Calculated properties

crystal & symmetry & method & total magnetic moment per atom [μB/atom] \\
\hline
Co₃Cr₄(PO₄)₆ & P1̄, No. 2 & r2SCAN+U & 0.00 \\